When hexagonal TlNiF3 (space group P63/mmc) (at 300 K) is calculated with r2SCAN+U, the lattice thermal conductivity (a) is 1.5 W/(m K), the lattice thermal conductivity (b) is 1.5 W/(m K) and the lattice thermal conductivity (c) is 1.8 W/(m K).
We ran DFT (r2SCAN) on 2H-YCuO2 (space group P63/mmc) (at 300 K) and found that its lattice thermal conductivity is 23 W/(m K), its isotopically pure lattice thermal conductivity is 23 W/(m K), its lattice thermal conductivity in 100 nm grains is 9.6 W/(m K), its lattice thermal diffusivity is 10 mm²/s, its isochoric heat capacity is 2.20 MJ/(m³ K) and its heat capacity weighted anharmonic linewidth percent of frequency is 1.7.
We ran DFT (r2SCAN) on Ba3Pt2ZrO9 (space group P63/mmc) (at 300 K) and found that its lattice thermal conductivity (a) is 3.4 W/(m K), its lattice thermal conductivity (b) is 3.4 W/(m K) and its lattice thermal conductivity (c) is 3.5 W/(m K).
We ran r2SCAN+rVV10 on Au2SeS (space group Cm) (at 600 K) and found that its lattice thermal conductivity is 4.0 W/(m K), its isotopically pure lattice thermal conductivity is 4.0 W/(m K), its lattice thermal conductivity in 100 nm grains is 3.1 W/(m K), its lattice thermal diffusivity is 2.2 mm²/s, its isochoric heat capacity is 1.81 MJ/(m³ K) and its heat capacity weighted anharmonic linewidth percent of frequency is 1.8.
We ran r2SCAN+rVV10 on BiAsTeSe₂ (space group R3m) (at 300 K) and found that its lattice thermal conductivity (a) is 1.8 W/(m K), its lattice thermal conductivity (b) is 1.8 W/(m K) and its lattice thermal conductivity (c) is 0.63 W/(m K).
We ran DFT (r2SCAN) on Cu₆TiMoSe₈ (space group P4̄2m) (at 300 K) and found that its lattice thermal conductivity is 5.2 W/(m K), its isotopically pure lattice thermal conductivity is 5.3 W/(m K), its lattice thermal conductivity in 100 nm grains is 2.7 W/(m K), its lattice thermal diffusivity is 2.9 mm²/s, its isochoric heat capacity is 1.77 MJ/(m³ K) and its heat capacity weighted anharmonic linewidth percent of frequency is 1.4.
When Ce₃AgGeS₇ (space group P6₃) (at 300 K) is calculated with DFT (r2SCAN), the lattice thermal conductivity (a) is 1.4 W/(m K), the lattice thermal conductivity (b) is 1.4 W/(m K) and the lattice thermal conductivity (c) is 2.8 W/(m K).
We ran DFT (r2SCAN) on CsCl-type RhIn (at 600 K) (remark: metallic, and in good metals electrons carry most of the heat; the lattice part leaves out scattering by electrons, so may be too high) and found that its lattice thermal conductivity is 4.1 W/(m K), its isotopically pure lattice thermal conductivity is 4.1 W/(m K), its lattice thermal conductivity in 100 nm grains is 3.5 W/(m K), its lattice thermal diffusivity is 1.6 mm²/s, its isochoric heat capacity is 2.49 MJ/(m³ K) and its heat capacity weighted anharmonic linewidth percent of frequency is 3.3.
When SrCu2GeSe4 (space group Ama2) (at 300 K) is calculated with DFT (r2SCAN), the lattice thermal conductivity (a) is 1.4 W/(m K), the lattice thermal conductivity (b) is 1.0 W/(m K) and the lattice thermal conductivity (c) is 1.5 W/(m K).
When CdAlSbSe (space group R3m) (at 600 K) is calculated with r2SCAN+rVV10, the lattice thermal conductivity is 3.7 W/(m K), the isotopically pure lattice thermal conductivity is 3.7 W/(m K), the lattice thermal conductivity in 100 nm grains is 2.4 W/(m K), the lattice thermal diffusivity is 2.6 mm²/s, the isochoric heat capacity is 1.42 MJ/(m³ K) and the heat capacity weighted anharmonic linewidth percent of frequency is 2.7.
We ran DFT (r2SCAN) on NaTbO₂ (space group I4₁/amd) (at 300 K) and found that its lattice thermal conductivity is 6.6 W/(m K), its isotopically pure lattice thermal conductivity is 6.6 W/(m K), its lattice thermal conductivity in 100 nm grains is 3.7 W/(m K), its lattice thermal diffusivity is 2.6 mm²/s, its isochoric heat capacity is 2.55 MJ/(m³ K) and its heat capacity weighted anharmonic linewidth percent of frequency is 3.0.
We ran DFT (r2SCAN) on vanadium tetraphosphide (space group C2/c) (at 300 K) and found that its lattice thermal conductivity (a) is 35 W/(m K), its lattice thermal conductivity (b) is 17 W/(m K) and its lattice thermal conductivity (c) is 23 W/(m K).
We ran r2SCAN+U on CuNiF₆ (space group R3̄) (at 300 K) and found that its lattice thermal conductivity (a) is 10 W/(m K), its lattice thermal conductivity (b) is 10 W/(m K) and its lattice thermal conductivity (c) is 15 W/(m K).
When RbNa₂Au₃As₂ (space group R3̄m) (at 300 K) is calculated with r2SCAN+rVV10, the lattice thermal conductivity is 0.62 W/(m K), the isotopically pure lattice thermal conductivity is 0.62 W/(m K), the lattice thermal conductivity in 100 nm grains is 0.54 W/(m K), the lattice thermal diffusivity is 0.37 mm²/s, the isochoric heat capacity is 1.68 MJ/(m³ K) and the heat capacity weighted anharmonic linewidth percent of frequency is 6.2.
We ran r2SCAN+rVV10 on Sn₃TeSe₈ (space group R3̄m) (at 300 K) and found that its lattice thermal conductivity is 4.3 W/(m K), its isotopically pure lattice thermal conductivity is 4.3 W/(m K), its lattice thermal conductivity in 100 nm grains is 2.8 W/(m K), its lattice thermal diffusivity is 2.9 mm²/s, its isochoric heat capacity is 1.48 MJ/(m³ K) and its heat capacity weighted anharmonic linewidth percent of frequency is 1.9.
We ran DFT (r2SCAN) on LiSmP4O12 (space group C2/c) (at 300 K) and found that its lattice thermal conductivity is 3.2 W/(m K), its isotopically pure lattice thermal conductivity is 3.2 W/(m K), its lattice thermal conductivity in 100 nm grains is 2.3 W/(m K), its lattice thermal diffusivity is 1.5 mm²/s, its isochoric heat capacity is 2.07 MJ/(m³ K) and its heat capacity weighted anharmonic linewidth percent of frequency is 1.7.
When YCuO₃ (space group Pbcm) (at 600 K) is calculated with DFT (r2SCAN), the lattice thermal conductivity is 5.0 W/(m K), the isotopically pure lattice thermal conductivity is 5.0 W/(m K), the lattice thermal conductivity in 100 nm grains is 3.7 W/(m K), the lattice thermal diffusivity is 1.6 mm²/s, the isochoric heat capacity is 3.19 MJ/(m³ K) and the heat capacity weighted anharmonic linewidth percent of frequency is 3.6.
We ran r2SCAN+rVV10 on SbBO₃ (space group P2₁/c) (at 300 K) and found that its lattice thermal conductivity (a) is 2.4 W/(m K), its lattice thermal conductivity (b) is 1.7 W/(m K) and its lattice thermal conductivity (c) is 2.0 W/(m K).
When Ca₂W₃O₈ (space group Cm) (at 600 K) is calculated with r2SCAN+U, the lattice thermal conductivity (a) is 3.5 W/(m K), the lattice thermal conductivity (b) is 5.4 W/(m K) and the lattice thermal conductivity (c) is 6.1 W/(m K).
When NbS₂F₂ (space group P1̄) (at 600 K) is calculated with r2SCAN+rVV10, the lattice thermal conductivity is 6.1 W/(m K), the isotopically pure lattice thermal conductivity is 6.1 W/(m K), the lattice thermal conductivity in 100 nm grains is 4.3 W/(m K), the lattice thermal diffusivity is 2.6 mm²/s, the isochoric heat capacity is 2.38 MJ/(m³ K) and the heat capacity weighted anharmonic linewidth percent of frequency is 2.7.
When Ba₂MnNbO₆ (space group I4/mmm) (at 300 K) is calculated with r2SCAN+U, the lattice thermal conductivity is 6.6 W/(m K), the isotopically pure lattice thermal conductivity is 6.6 W/(m K), the lattice thermal conductivity in 100 nm grains is 4.7 W/(m K), the lattice thermal diffusivity is 2.6 mm²/s, the isochoric heat capacity is 2.52 MJ/(m³ K) and the heat capacity weighted anharmonic linewidth percent of frequency is 2.0.
When rhabdophane-type samarium phosphate (space group P6₄22) (at 600 K) is calculated with DFT (r2SCAN), the lattice thermal conductivity (a) is 1.9 W/(m K), the lattice thermal conductivity (b) is 1.9 W/(m K) and the lattice thermal conductivity (c) is 3.3 W/(m K).
When sodium orthoborate (space group P2₁/c) (at 300 K) is calculated with DFT (r2SCAN), the lattice thermal conductivity is 1.8 W/(m K), the isotopically pure lattice thermal conductivity is 1.8 W/(m K), the lattice thermal conductivity in 100 nm grains is 1.7 W/(m K), the lattice thermal diffusivity is 0.70 mm²/s, the isochoric heat capacity is 2.57 MJ/(m³ K) and the heat capacity weighted anharmonic linewidth percent of frequency is 4.1.
We ran DFT (r2SCAN) on NaGaGe₂O₆ (space group C2/c) (at 300 K) and found that its lattice thermal conductivity (a) is 3.0 W/(m K), its lattice thermal conductivity (b) is 3.4 W/(m K) and its lattice thermal conductivity (c) is 4.5 W/(m K).
When Ti₃SeCl₇ (space group P3) (at 600 K) is calculated with r2SCAN+U+rVV10, the lattice thermal conductivity (a) is 2.0 W/(m K), the lattice thermal conductivity (b) is 2.0 W/(m K) and the lattice thermal conductivity (c) is 0.52 W/(m K).
As measured, SiC (4H, P63mc) has a thermal conductivity of 345 W/(m K) (single crystal, along c, 300 K, semi-insulating). As measured, SiC (α, P63mc) has a thermal conductivity of 490 W/(m K) (in the basal plane). We ran DFT (r2SCAN) on 27R-silicon carbide (space group R3m) (at 300 K) and found that its lattice thermal conductivity (a) is 400 W/(m K), its lattice thermal conductivity (b) is 400 W/(m K) and its lattice thermal conductivity (c) is 300 W/(m K).
When CaGaIrO₆ (space group P3̄1c) (at 300 K) is calculated with DFT (r2SCAN), the lattice thermal conductivity (a) is 4.9 W/(m K), the lattice thermal conductivity (b) is 4.9 W/(m K) and the lattice thermal conductivity (c) is 2.9 W/(m K).
We ran r2SCAN+rVV10 on Hg₂CdTe₂S (space group Cmc2₁) (at 300 K) and found that its lattice thermal conductivity is 0.43 W/(m K), its isotopically pure lattice thermal conductivity is 0.43 W/(m K), its lattice thermal conductivity in 100 nm grains is 0.36 W/(m K), its lattice thermal diffusivity is 0.34 mm²/s, its isochoric heat capacity is 1.28 MJ/(m³ K) and its heat capacity weighted anharmonic linewidth percent of frequency is 7.4.
When BiAs2S4 (space group P1) (at 300 K) is calculated with r2SCAN+rVV10, the lattice thermal conductivity (a) is 0.60 W/(m K), the lattice thermal conductivity (b) is 0.67 W/(m K) and the lattice thermal conductivity (c) is 0.57 W/(m K).
We ran DFT (r2SCAN) on Cu2ZnO4 (space group R3m) (at 300 K) and found that its lattice thermal conductivity (a) is 18 W/(m K), its lattice thermal conductivity (b) is 18 W/(m K) and its lattice thermal conductivity (c) is 16 W/(m K).
We ran DFT (r2SCAN) on Ca₃SnH₂ (space group Cmcm) (at 600 K) and found that its lattice thermal conductivity is 1.3 W/(m K), its isotopically pure lattice thermal conductivity is 1.3 W/(m K), its lattice thermal conductivity in 100 nm grains is 1.1 W/(m K), its lattice thermal diffusivity is 0.77 mm²/s, its isochoric heat capacity is 1.65 MJ/(m³ K) and its heat capacity weighted anharmonic linewidth percent of frequency is 5.4.
When MgZn3S4 (space group P-43m) (at 600 K) is calculated with DFT (r2SCAN), the lattice thermal conductivity is 8.2 W/(m K), the isotopically pure lattice thermal conductivity is 8.3 W/(m K), the lattice thermal conductivity in 100 nm grains is 4.0 W/(m K), the lattice thermal diffusivity is 4.2 mm²/s, the isochoric heat capacity is 1.98 MJ/(m³ K) and the heat capacity weighted anharmonic linewidth percent of frequency is 3.2.